Compound, Space group, Case, Method, Remark, Result
LaNi2Si2, "I4/mmm, no. 139", -, PBEsol, -, density of electronic states g(E) within roughly 0.2 eV on either side of the Fermi level 0.753 states/eV per atom
hcp rhodium (0001) surface, "P6_3/mmc, no. 194", t_film = 10.8 Å, PBEsol, -, surface formation energy 2.29 J m-2
GeSi3, "R3m, no. 160", -, r2SCAN, -, theoretical minimum vertical band gap 1.435 eV
IrPt2Ni5Si8, "Pm, no. 6", "neutral Pt-on-Ni antisite defect (Pt_Ni) (site 4 of 5), 32 atoms per supercell, pure elements as reference", r2SCAN, -, formation energy E_f -0.41 eV
LiYGa4, "P-6m2, no. 187", -, r2SCAN, -, density of electronic states g(E) within roughly 0.2 eV on either side of the Fermi level 0.078 states/eV per atom
GeSc2Se2Te2 (100) surface, "Imm2, no. 44", t_film = 5.6 Å, optB88-vdW, -, E_vac − E_VBM 4.70 eV
Rb2LiFeF6 (11-20) surface, "P-3m1, no. 164", t_film = 12.1 Å, PBE, -, net magnetic moment μ 0.50 μ_B/atom
Ge3Si5, "Amm2, no. 38", "neutral Ge interstitial (Ge_i), 32-atom simulation cell, Si-rich chemical potentials", r2SCAN, -, formation energy E_f 4.37 eV
Pt3SSe5, "P3m1, no. 156", "neutral Pt monovacancy (V_Pt) (site 3 of 3), 36-atom simulation cell", r2SCAN, -, density of electronic states g(E) within roughly 0.4 eV on either side of the Fermi level 0.312 states/eV per atom
sodium iron arsenide (100) surface, "P4/nmm, no. 129", t_film = 3.9 Å, WC, doubtful, surface formation energy 1.14 J m-2
Ta3Mo2CrN6, P3m1, "O substituting for N (site 6 of 6), 5.56% O", PBE, -, density of electronic states g(E) within roughly 0.4 eV on either side of the Fermi level 0.465 states/eV per atom
SiAs2O7, "P2_1/c, no. 14", -, PBE, -, average electron effective mass 0.45 m0
HfZrS2Te2, "P3m1, no. 156", "neutral Hf monovacancy (V_Hf), 24-atom simulation cell", PBE+D3(BJ), -, density of electronic states g(E) within roughly 0.4 eV on either side of the Fermi level 0.273 states/eV per atom
Al2CS, "R3m, no. 160", "S-site As (As_S), site fraction 1/7", PBEsol, -, theoretical width of the largest electronic gap close to EF 0.999 eV; theoretical energy gap between occupied and unoccupied states 0.000 eV
cesium calcium bromide (10-10) surface, "P6_3/mmc, no. 194", t_film = 20.0 Å, RPBE, doubtful: it includes the strain energy of another functional's geometry, surface formation energy 0.03 J m-2
tetragonal iron(II) sulfide, -, "freestanding sheet, 5-layer", PBE+rVV10L, doubtful, work function Φ 4.91 eV